Calculations on rhombohedral LiAuH2 (R-3m) with DFT-PBEsol yield a computed band gap of 0.00 eV.

Calculations on trigonal Mg2SiS4 (P-3m1) (-2% uniaxial strain along [11-20]) with SCAN+rVV10 yield a directionally averaged hole effective mass (harmonic mean) of 1.193 m_0.